{"compound": "Pnma TiSi(210) on Fddd TiSi2(111)", "method": "r2SCAN+rVV10", "work of separation [J/m²]": 2.63, "shortest distance across [Å]": 2.38, "contact potential [eV]": -0.136}
{"compound": "CaF2 (111)–Au (111) interface", "method": "r2SCAN+rVV10 with HSE06 band edges", "electron barrier [eV]": 4.62}